Computed values

Compound  Symmetry  System  Functional  Work function [eV]
PdAg4Zn5  P4/mmm  (101) surface, 12.1 Å film  DFT (PBEsol)  4.25
orthorhombic Pd6Ag5Bi  Cmmm, orthorhombic  (010)-oriented surface, film thickness 6.2 Å  DFT (r2SCAN)  4.73